compound; system; functional; remark; d(Mo–Cl) of the reacting pair at the TS [Å]; d(Mo–W) of the reacting pair at the TS [Å]; d(Cl–W) of the reacting pair at the TS [Å]
bare W(110); "reaction MoCl5 → MoCl4* + Cl* at a full inhibitor layer of 1,2,4-triazole (bound by triazole → C2H3N3*; 2.7 per nm²), 1.48 nm² cell"; r2SCAN+rVV10; "an unconfirmed saddle; the inhibitors move aside, over an unknown barrier"; 3.12; 2.94; 3.31